Calculated properties

wurtzite AlN in P63mc, Na on Al's site, charge 0, spin 1, about Cs symmetry, nucleus: N with 4 Al at 1.87 to 1.90 Å, 2.85 Å from the atom with the most spin, mean of 2 alike by r²SCAN on HSE06 geometries (remark: in a test radical the isotropic part was over 25% off the all-electron value) -> isotropic ¹⁴N hfcc 2.31 MHz, ¹⁴N anisotropic hyperfine constant b (A∥ = a + 2b) 1.60 MHz
wurtzite GaN in #186, As replacing N adjacent to Mg replacing Ga, charge 0, spin 1/2, about C3v symmetry, nucleus: N with 4 Ga at 1.94 to 1.96 Å, 3.32 Å from the atom with the most spin, mean of 3 alike by DD-PBE0 on HSE06 geometries -> isotropic ¹⁴N hfcc 5.70 MHz, ¹⁴N anisotropic hyperfine constant b (A∥ = a + 2b) 2.43 MHz, C_Q(¹⁴N) 0.41 MHz, net unpaired spin inside the atomic Voronoi polyhedron 0.045 electrons
c-BN, Mg replacing B, charge 0, spin 1/2, about C3v symmetry, nucleus: N with 3 B at 1.53 Å and 1 Mg at 1.87 Å, with the most spin by PBEsol on HSE06 geometries -> isotropic ¹⁴N hfcc 8.39 MHz, ¹⁴N anisotropic hyperfine constant b (A∥ = a + 2b) 14.1 MHz, C_Q(¹⁴N) -0.83 MHz, net unpaired spin inside the atomic Voronoi polyhedron 0.252 electrons